First-principles data

crystal  symmetry  system  method  remark  result
H-terminated Ge(100)-(2×1) (one H per dimer atom)  -  band of the C-H stretch of CH2 bonded to C and N (the lower in wavenumber of 2 such; one mode per cell) at the reacting site after the step Ge-H* + Hf(NEtMe)4 → Ge-NEtMe* + HfH(NEtMe)3, 1.3 nm² supercell  r2SCAN+rVV10  the product may have lower forms  average interatomic distance in the bonds that stretch 1.107 Å; bond-projected interatomic force constant in Cartesian coordinates 25.7 eV/Å²
cristobalite-like GeSe2  I-42d  Ru substitutional on Ge  r2SCAN+rVV10 with HSE06 band edges  -  most positive stable charge state 1 e; minimum stable charge state -3 e
SiO2/Si(001) interface  -  Si atom (bonded to 1 O at 1.69 Å and 3 Si at 2.35 to 2.36 Å; 1.7 Å from the defect's centre; 0.7 Å into the Si from the interface) at a regular Si-Si bond with added F (charge -1; 0.3 Å into the amorphous SiO2 from the interface) in a stack  HSE06 ΔSCF  atoms' shifts narrowly missed their lab check; one small model of the interface; the passivant doesn't stay bonded at the defect; the frozen core made Si's shifts 12% too large in test molecules  change in the same atom's Si 2p binding energy on introducing the defect -0.43 eV
excess argon atom in a-TaN  -  ensemble average over cells, tunneling effects ignored  PBEsol + harmonic transition-state theory on rescaled r2SCAN geometries and vibrations  not checked against measurements; a saddle's energy may be too low, if the glass itself settled; leaves out a cell with no converged saddle; for H in metallic glasses such barriers are mostly above the measured ones; a learned potential made the glass; may be off by several orders of magnitude  common logarithm of the diffusion coefficient D (m² s⁻¹) at 25 °C -96.3; common logarithm of the diffusion coefficient D (m² s⁻¹) at 100 °C -78.4; common logarithm of the diffusion coefficient D (m² s⁻¹) at 400 °C -46.7
a 2-atom Re cluster on bare TaC(100)  -  lowest form found, unreacted with the surface  r2SCAN+rVV10  this method missed its lab check  binding energy per atom relative to isolated adatoms (positive = bound) 1.01 eV; energy required to detach a single atom from the cluster onto the bare surface as an isolated adatom 2.01 eV; ΔE per atom relative to bulk metal 2.63 eV; average binding energy per atom of the supported cluster, free-atom reference (positive = bound) 5.33 eV
NH2/NH-terminated β-Si3N4(0001) (6.0 NH2/nm², 6.0 NH/nm²)  -  etch step (*N)2(*NH)Hf(NH2) + HCl(g) → (*N)2(*NH)HfCl + NH3(g) (HCl replacing NH2; Hf in place of the reacting Si atom; the site also has a dative bond to *NH), 1.50 nm² supercell  RPBE//r2SCAN+rVV10  r2SCAN+rVV10 missed its lab check on barriers; a barrierless path may exist; a higher saddle may lie on the way; the saddle covers only a later part of the step; the saddle may be that of another motion  E_a from the start of the path 0.20 eV; transition-state energy relative to the separated reactants -1.06 eV; effective barrier (largest energy rise from an earlier to a later state along the pathway, including desorption) 0.20 eV
ordered Hf0.5Zr0.5O2  Pc  Y substitutional on Hf complexed with a La substitutional on Zr, polar orthorhombic phase, Hf and Zr in alternate (001) planes, charge 0, atom: Y with 7 O at 2.20 to 2.34 Å, part of the defect  PBEsol ΔSCF on r2SCAN geometries  such values missed their lab check, which had only other elements  Y 3d core-level shift with respect to Y_Hf in the -1 charge state 0.20 eV
beta-Ga2O3  C2/m  Au substitutional on Ga, octahedral Ga site, neutral charge state, defect concentration 1 × 10²⁰ cm⁻³  HSE06 (partly with r2SCAN force constants) + T-matrix and Boltzmann transport  the same calculation in r2SCAN missed its lab check  mean phonon-defect scattering rate at 1.5 THz (mass perturbation only) 2.3 ns⁻¹; mean phonon-defect scattering rate at 2 THz (mass perturbation only) 14 ns⁻¹; mean phonon-defect scattering rate at 3 THz (mass perturbation only) 100 ns⁻¹; mean phonon-defect scattering rate at 4 THz (mass perturbation only) 55 ns⁻¹; mean phonon-defect scattering rate at 6 THz (mass perturbation only) 28 ns⁻¹
the reaction SiHCl3* → SiCl3* + H* on Si-terminated Mo3Si(110) precovered with 7.4 Br per nm²  -  1.35 nm² cell  RPBE//rev-vdW-DF2  the layer rearranges into a higher form than its reference, and a lower one may exist; DFT didn't follow the whole path  saddle-point energy with respect to the gaseous reactant 2.71 eV
reaction Cu(iPr-amd)* → Cu(CH3CH(CH2)NC(CH3)NCH(CH3)CH3)* + H* on Al-terminated θ-CuAl2(001) precovered with 16.4 H per nm²  -  1.83 nm² cell, iPr-amd: N,N'-diisopropylacetamidinate  harmonic transition-state theory on r2SCAN+rVV10//rev-vdW-DF2  the same calculation in rev-vdW-DF2 missed its lab check on clean surfaces' barriers; the surface itself rearranges; the layer rearranges into a higher form than its reference, and a lower one may exist; may include a further rebuilding of the surface; may be too fast, as any rise to the separated fragments isn't counted  lg(k_fwd/s⁻¹) at 200 °C -6.4; lg(k_fwd/s⁻¹) at 300 °C -3.2; lg(k_fwd/s⁻¹) at 400 °C -0.8
initially clean Si(111)-(2×2) adatom–rest-atom surface after adsorption of 10.4 Cl atoms per nm²  -  removal of one surface atom as SiCl4(g), surface unit cell of 1.53 nm²  r2SCAN+rVV10  not checked against measurements; a rebuilt layer, which a real surface needn't reach; an upper bound  removal energy at the easiest site found, with any ligands taken from the surface 1.40 eV
reaction Ru(EtCp)(dmpd)* + O* → Ru(dmpd)* + cyclo[C(CH2CH3)CHCH(O)CHCH]* on Ru(10-11)  -  dmpd: 2,4-dimethylpentadienyl  RPBE//rev-vdW-DF2  only an estimate, as no saddle converged  activation barrier from reactants adsorbed at infinite separation 1.22 eV
the aqueous cleavage of the Zn-O bond of Zn(OH)(H2O)2-OGa(OH)2(H2O) (a cluster model of an oxide of In, Ga, Zn or Sn, such as IGZO or ITO) by HF with H3O⁺  -  3 further explicit waters, etchant at 1 mol/L, its parts already together, a path on which the metal first binds the new group  PBE0-D3(BJ)/SMD//B3LYP-D4  this method missed its lab check; the change with temperature is unreliable; the metal has fewer neighbors than in many solids, so may react far more easily than its film; the metal may hold too few waters; ωB97M-V's barriers on metals are below measured ones; forms with a further bridge, which can be much lower, were left out  log10 of the pseudo-first-order Eyring rate constant per bond in s⁻¹ at 80 °C and 1 mol/L preassociated etchant 8.4
loss of one H atom from adsorbed CH2CH to the Co/Si-terminated CoSi2(110) surface, leaving C2H2* and H*  -  -  harmonic transition-state theory on r2SCAN+rVV10//rev-vdW-DF2  the same calculation in rev-vdW-DF2 missed its lab check on barriers  lg(k_fwd/s⁻¹) at 200 °C 7.3; lg(k_fwd/s⁻¹) at 300 °C 8.2; lg(k_fwd/s⁻¹) at 400 °C 8.9; log10 of the reverse rate constant in s⁻¹ at 300 °C, per site at unit coverages 6.6
tetragonal TiPbO3  -  P substitutional on Ti  HSE06  a charge may not be stable; this method missed its lab check  minimum stable charge state -1 e
amorphous Al2O3 with 7.2 F per nm²  -  C atom (bonded to H and 2 C) of intact adsorbed hexafluoroacetylacetone (enol), coverage 0.90 per nm²  r2SCAN+rVV10  one small patch, and a learned potential made the glass; the surface is metastable, as it has a lower form  C-H bond distance 1.08 Å; length of the C–C bond 1.39 Å; z coordinate relative to the highest non-hydrogen atom of the slab without adsorbate 1.6 Å
aqueous-phase ligand substitution ([Cu(H2O)4]⁺ + C6H18N4 → [Cu(C6H18N4)]⁺ + 4 H2O)  -  ligand, in any protonation state: triethylenetetramine  DLPNO-CCSD(T)/CBS//B3LYP-D4 plus ωB97M-V/SMD solvation with no outer waters  the same calculation in ωB97M-V/SMD missed its lab check; the method's mean absolute error on like measurements is 9.5 log units  log K for binding at 25 °C 25.7
gallium diffusion along the CSL heterointerface of Cu(111) and β-phase Si3N4(0001)  -  9:1 supercell match, relative rotation 0°, with the strain (-0.3% and -0.3%) applied to Si3N4  PBEsol  the same calculation in r2SCAN missed its lab check; an idealized interface  migration energy of the Ga–vacancy pair on Cu sites along [-101] 1.05 eV; migration energy of the Ga–vacancy pair on Cu sites along [1-21] 1.05 eV; E_m of the Ga interstitial/interstitialcy along [-101] 2.26 eV; E_m of the Ga interstitial/interstitialcy along [1-21] 2.26 eV
MoI4* + Al* → MoI3* + AlI* over Mo(110) at an Al precoverage of 14.3 per nm²  -  1.12 nm² surface supercell  harmonic transition-state theory on rev-vdW-DF2  this method missed its lab check on clean surfaces' barriers; may be too fast, as any rise to the separated fragments isn't counted  log10 of the site-normalized forward rate constant in s⁻¹ at unit coverages, 200 °C 5.9; log10 of the site-normalized forward rate constant in s⁻¹ at unit coverages, 300 °C 7.0; log10 of the site-normalized forward rate constant in s⁻¹ at unit coverages, 400 °C 7.9
hydroxylated (101) face of α-cristobalite SiO2 with 4.9 OH nm⁻² present as single silanols  -  band of the antisymmetric Hf-O stretch of OH bonded to Hf (one mode per cell) at the reacting site before the step Hf-O-H* + Zr(NMe2)4 → Hf-O-Zr(NMe2)3* + HNMe2 (earlier: HfCl4 binds at O-H and loses Cl as HCl, then H2O replaces the grafted group's Cl with OH, releasing HCl (three times)), 1.6 nm² supercell  PBEsol  such values missed their lab check in r2SCAN+rVV10; less sure, as it couples to atoms that were held  harmonic wavenumber 530 1/cm
tungsten (110) surface with half a monolayer of oxygen adsorbed in three-fold hollows in a (2×1) pattern  -  reaction InMe3 → InMe2* + Me* (dissociative adsorption), surface cell area 1.13 nm²  rev-vdW-DF2//r2SCAN+rVV10  r2SCAN+rVV10 missed its lab check on barriers; a barrierless path may exist  activation energy from the adsorbed state 0.03 eV; transition-state energy relative to the separated reactants -0.63 eV; reverse activation energy 0.92 eV; overall activation energy, largest rise from any state to a later one 0.03 eV
4H-SiC  -  Ca substitutional on Si, 4H host, nearly Cs-symmetric S = 3/2 center at the silicon k site, net charge +1  r2SCAN on HSE06 geometries  such values missed their lab check; a state with opposed spins is lower; the ground state is unsure; not corrected for spin contamination; values under 150 MHz may be the supercell's; D's sign means little  D_SS -293 MHz; magnitude of the spin-spin contribution to the fine-structure parameter E 90 MHz
diamond (C)  -  substitutional O, spin state with total moment 1 μB for defect charge +1 and 0 μB for defect charge 0  r2SCAN  the spin is unsure; may be a broken-symmetry spin state; other motions may carry the capture; such barriers missed their lab check, and real ones can be far lower  Marcus barrier height for hole trapping at the defect with charge 0 0.22 eV
wurtzite GaN  -  Fe substitutional on Ga complexed with a Ca substitutional on Ga, charge -1, spin 5/2, about Cs symmetry, nucleus: Ga with 4 N at 1.90 to 1.96 Å, 3.21 Å from the atom with the most spin, mean of 2 alike  r2SCAN on HSE06 geometries  the isotropic part lacks core polarization; in a test radical the isotropic part was over 25% off the all-electron value  ⁶⁹Ga isotropic hyperfine coupling 10.9 MHz; axial hyperfine coupling constant b of ⁶⁹Ga (with A∥ = a + 2b) 1.60 MHz
bare zinc-blende ZnS(110)  -  Cl atom (bonded to 3 Zn of the surface) of reacted SiCl4 (split into Cl3Si (on S and Zn) and Cl (on Zn)), adsorbate coverage of 0.82 per nm²  r2SCAN on r2SCAN+rVV10 geometries  other products may be lower  Bader effective charge of chlorine in the ground state -0.64 e; Bader charge on core-ionised Cl, counting the hole's positive charge 0.00 e; adsorbate Bader electron gain in the core-hole state (overstates charge transfer) 0.27
the aqueous cleavage of the Ge-N bond of GeF3-NH2 (a cluster model of the oxidised surface of a nitride of Ge) by F⁻  -  3 further explicit waters, etchant at 1 mol/L, associative path  LC-ωPBE-D3(BJ)/SMD//B3LYP-D4  this method missed its lab check; the change with temperature is unreliable  log10(k_Eyring/s⁻¹) per bond at 80 °C with 1 mol/L etchant 1.8
initially clean Rh(100) after adsorption of 3.5 H atoms per nm²  -  surface unit cell of 1.15 nm²  r2SCAN+rVV10  from a provisional projection; its electronic state is in doubt  mean ICOHP of the intact Rh–Rh back bonds before modification, for surface Rh bonded to 2 H of the added atoms -1.33 eV; average back-bond ICOHP to Rh after surface modification (unbroken bonds, surface Rh with 2 added H) -1.18 eV
amorphous In-Ga-Zn-O (In:Ga:Zn = 3:1:1)  -  O atom (bonded to 3 In; 2.84 Å from the defect) at an O vacancy with one H 2.9 Å away (charge -1; as H on metal; the missing O was bonded to 2 In, 1 Ga and 1 Zn; the metals nearest to the vacant site are In at 1.4 Å, Ga at 1.7 Å, In at 2.5 Å, Zn at 2.5 Å and In at 3.6 Å)  r2SCAN  such values missed their lab check; a learned potential made the glass; metals trap two of the electrons, and in HSE06 such forms are almost never as stable as charge +1  oxygen-17 quadrupolar coupling C_Q 5.34 MHz; asymmetry parameter η of the electric field gradient tensor 0.66
As2Se3 in the amorphous state  -  one HF molecule, at the bottleneck in one periodic cell, closest contact 2.03 Å between H of the gas and Se of the glass, opening centred 2.06 Å from the nearest atom of the undisturbed structure  transition-state theory on r2SCAN+rVV10  not checked against measurements; a learned potential made the glass; a lower path may be missing; uncertain by an order of magnitude or more; a real film may be far more permeable  log₁₀[P/(mol m⁻¹ s⁻¹ Pa⁻¹)] (that cell, dilute gas, 200 °C) -18.3; log₁₀[P/(mol m⁻¹ s⁻¹ Pa⁻¹)] (that cell, dilute gas, 400 °C) -17.3
[Ti(H3SiO4)(H2O)5]²⁺ in aqueous solution  -  octahedral, doublet, ligand bound by 1 O, protonated at O ×3; ligand, in any protonation state: silicate  B3LYP-D4/C-PCM with no outer waters  -  highest normal-mode frequency (harmonic) 3818 1/cm
3C-GaP  -  I substitutional on P  r2SCAN  -  QTAIM charge of the I atom with the defect in the +2 charge state -0.38 e; QTAIM charge of the I atom with the defect in the +1 charge state -0.40 e; QTAIM charge of the I atom with the defect in the 0 charge state -0.39 e
N_O near the SiO2/Si3N4 interface  -  0.3 Å from interface 2 in a-SiO2, coordinated by 2 Si  TASK  one site in one model; shallow levels aren't counted  equilibrium charge state for E_F = E_VBM of a-Si3N4 0.00 e; stable charge state with the Fermi level at the conduction band minimum of a-Si3N4 -1 e